In$_2$AlMoO$_6$ in R3 by r2SCAN+U → electron eff. mass (ab plane) 0.34 m_0, electron effective mass along c 0.35 m_0
C$_{32}$H$_{40}$N$_2$S$_2$ in P$\bar{1}$ by r2SCAN+rVV10 → m$_e$* at 31° from [1$\bar{1}$1] 0.90 m_0, m$_e$* at 9° from [11$\bar{1}$] 3.1 m_0
SrEu(CN$_2$)Cl$_2$ in Cm by DFT (r2SCAN) → m$_e$* along b 0.51 m_0, electron effective mass along [101] 0.64 m_0, m$_e$* at 17° from [10$\bar{1}$] 0.84 m_0
FeCr$_2$O$_8$(NO$_2$) in C2/m by r2SCAN+U+rVV10 → effective electron mass at 10° to the a direction 13 m_0, m$_e$* along b 24 m_0, electron effective mass at 10° from c* 37 m_0